First-principles data

Sc4SiTe2 (I4/mcm); PBE; enthalpy of formation: -0.89 eV per atom